| Compound | Space group | Case | Method | Result |
|---|---|---|---|---|
| C5Si3Ti2 | Imm2 | germanium-on-carbon substitution (next to 4 Si), 1 in every 25 substituted | DFT-HSE06 | theoretical widest band gap in the vicinity of the Fermi level 0.876 eV; theoretical HOMO-LUMO energy gap ΔE_HL 0.876 eV |
| Ca2Pd3Zn | R-3m | Zr substituting for Ca, 1 in 8 | r2SCAN+SOC | average DOS within approximately ±0.4 eV of the Fermi level 0.438 states/eV per atom |